Q: What does ωB97X-D3(BJ) give for the exchange reaction W(CH₃)₃Cl₃(g) + Al(CH₃)₃(g) → W(CH₃)₄Cl₂(g) + Al(CH₃)₂Cl(g)?
A: The reaction entropy change ΔS at 298 K and a pressure of 1 bar is -5.1 J/(mol K) and the ΔZPE_rxn is 4.8 kJ/mol.

Q: What does ωB97X-D3(BJ) give for PtCl₂(CO)₂ + (CH₃)₂NNH₂ → Pt(CH₃N(CH₃)NH)Cl(CO)₂ + HCl (protonolysis, gas phase)?
A: The reaction entropy change ΔS at 298 K and a pressure of 1 bar is -29.7 J/(mol K) and the ΔZPE_rxn is -12.8 kJ/mol.

Task: estimate the ωB97X-D3(BJ) result for the gas-phase ligand exchange TiHBr3 + AlH3 → TiH2Br2 + AlH2Br.
Answer: reaction entropy change ΔS at 298 K and a pressure of 1 bar 22.8 J/(mol K) and ΔZPE_rxn 0.7 kJ/mol

Task: estimate the ωB97X-D3(BJ) result for the reaction of RuF₅ with HI to form RuF₄I and HF in the gas phase.
Answer: reaction entropy change ΔS at 298 K and a pressure of 1 bar -3.9 J/(mol K) and ΔZPE_rxn 5.7 kJ/mol